First-principles data

SiC [P63mc], Sc on Si's site at the C core of the basal 30° Shockley partial, 4H polytype, Burgers vector 1/3⟨1-100⟩, line along ⟨11-20⟩, glide plane (0001), core structure: glide set, with its core atoms paired along the line, one defect per 12.3 Å of line by HSE06 on r²SCAN geometries (remark: the same calculation in r2SCAN missed its lab check in Si) -> defect–dislocation binding energy at EF = EV + 0.46 eV, positive for attraction 1.64 eV, defect–dislocation binding energy at EF = EV + 2.39 eV, positive for attraction 0.96 eV